hybrid DFT (HSE06) predicts that a silicon atom occupying a sulfur lattice site (Si_S) in triclinic ordered GeSe0.75S0.25 [P-1, triclinic] (ordered alloy) (remark: a charge may not be stable; a further charge may be stable) has a q_max (stable charge states) of 2 e.

DD-RSH-CAM gives a strontium atom occupying an arsenic lattice site (Sr_As) in monoclinic As2Se3 [C2/m, monoclinic] (Wyckoff position 4i, 3-fold coordinated by Se, average bond length 2.47 Å) (remark: this method missed its lab check) a q_max (stable charge states) of 0.00 e and a lowest thermodynamically stable charge state of -1 e.

r2SCAN with HSE06 band edges gives vanadium (V, which isn't a vacancy) on Al's site in InAlP2 [P-4m2] (remark: this method missed its lab check) a q_max (stable charge states) of 1 e and a lowest thermodynamically stable charge state of -1 e.

hybrid DFT (HSE06) predicts that interstitial iron (Fe_i) in orthorhombic ZrO2 [Pca21, orthorhombic] (remark: a lower state may be missing; a further charge may be stable; this method missed its lab check) has a q_max (stable charge states) of 4 e and a lowest thermodynamically stable charge state of -2 e.

DD-RSH-CAM predicts that a vanadium atom occupying an aluminum lattice site in luzonite Ga0.75Al0.25As (ordered alloy) (remark: this method missed its lab check) has a q_max (stable charge states) of 0.00 e and a lowest thermodynamically stable charge state of -1 e.

r2SCAN+rVV10 with HSE06 band edges gives interstitial palladium (Pd_i) in wurtzite CdSe [P63mc, hexagonal] (remark: a lower state may be missing; a further charge may be stable; a charge may not be stable) a q_max (stable charge states) of 2 e.

hybrid DFT (HSE06) predicts that an iron atom occupying a gallium lattice site (Fe_Ga) in cubic ordered Ga0.75Al0.25P [P-43m, cubic] (ordered alloy) (remark: this method missed its lab check) has a q_max (stable charge states) of 0.00 e and a lowest thermodynamically stable charge state of -1 e.

DD-RSH-CAM gives a rhodium atom occupying a germanium lattice site (Rh_Ge) in alpha-quartz GeO2 [P3121, trigonal] (remark: the carriers may be the host's own; a charge may not be stable; a further charge may be stable) a q_max (stable charge states) of 5 e.

hybrid DFT (HSE06) predicts that a silicon atom occupying an oxygen lattice site (Si_O) in beta-Ga2O3 (Wyckoff position 4i, 3-fold coordinated by Ga, average bond length 1.87 Å) has a q_max (stable charge states) of 6 e.

r2SCAN with HSE06 band edges predicts that Na on Sc's site in cubic Sc2O3 [Ia-3] (on the 8a site with 6 O neighbours at a mean 2.12 Å) (remark: the carriers may be the host's own; a charge may not be stable; a further charge may be stable) has a q_max (stable charge states) of 2 e.

r2SCAN with HSE06 band edges predicts that Pb on Be's site in wurtzite BeO [P63mc] (remark: a further charge may be stable) has a q_max (stable charge states) of 2 e and a lowest thermodynamically stable charge state of -4 e.

hybrid DFT (HSE06) predicts that a palladium atom occupying a barium lattice site (Pd_Ba) in rhombohedral BaTiO3 has a q_max (stable charge states) of 2 e and a lowest thermodynamically stable charge state of -2 e.

hybrid DFT (HSE06) predicts that a niobium atom occupying a carbon lattice site (Nb_C) in orthorhombic Si2CN4 [Aea2, orthorhombic] (remark: a further charge may be stable; this method missed its lab check) has a q_max (stable charge states) of 2 e.

hybrid DFT (HSE06) predicts that a molybdenum atom occupying a bismuth lattice site (Mo_Bi) in rhombohedral Bi2Se3 [R-3m, rhombohedral] (remark: this method missed its lab check) has a q_max (stable charge states) of 1 e and a lowest thermodynamically stable charge state of 0.00 e.

hybrid DFT (HSE06) gives a cadmium atom occupying an arsenic lattice site (Cd_As) in monoclinic As2Te3 (Wyckoff position 4i, 6-fold coordinated by Te, average bond length 2.87 Å) (remark: a charge may not be stable; a further charge may be stable; this method missed its lab check) a q_max (stable charge states) of 1 e and a lowest thermodynamically stable charge state of -1 e.

r2SCAN with HSE06 band edges predicts that Pt on Nb's site in B-Nb2O5 [C2/c] has a q_max (stable charge states) of 2 e.

DD-RSH-CAM gives interstitial carbon (C_i) in cubic ordered Mg0.25Zn0.75Se [P-43m, cubic] (ordered alloy) (remark: a lower state may be missing; a charge may not be stable; the guest may have taken a host atom's site; this method missed its lab check) a q_max (stable charge states) of 4 e.

r2SCAN with HSE06 band edges gives a rhenium atom occupying an aluminum lattice site (Re_Al) in rhombohedral LaAlO3 [R-3c, rhombohedral] a q_max (stable charge states) of 4 e and a lowest thermodynamically stable charge state of -2 e.

hybrid DFT (HSE06) gives a lead atom occupying a cadmium lattice site (Pb_Cd) in zincblende CdTe [F-43m, cubic] (remark: a further charge may be stable; a charge may not be stable) a q_max (stable charge states) of 2 e.

DD-RSH-CAM predicts that a potassium atom occupying a cadmium lattice site (K_Cd) in cubic ordered Mg0.75Cd0.25Te [P-43m, cubic] (ordered alloy) (remark: a charge may not be stable; a lower state may be missing; a further charge may be stable; this method missed its lab check) has a q_max (stable charge states) of 2 e.

DD-RSH-CAM predicts that an iodine atom occupying a tellurium lattice site (I_Te) in 2H-MoTe2 [P63/mmc, hexagonal] (remark: this method missed its lab check) has a q_max (stable charge states) of 1 e and a lowest thermodynamically stable charge state of -1 e.

r2SCAN with HSE06 band edges predicts that Sb on In's site in InAl3P4 [P-43m] (an ordered alloy) has a q_max (stable charge states) of 2 e.

DD-RSH-CAM gives an iron atom occupying an aluminum lattice site (Fe_Al) in monoclinic Al7BN8 [Cm, monoclinic] (ordered compound, not a random alloy, Wyckoff site 4b, 4 × N at d_avg = 1.90 Å) (remark: a charge may not be stable; this method missed its lab check) a q_max (stable charge states) of 3 e.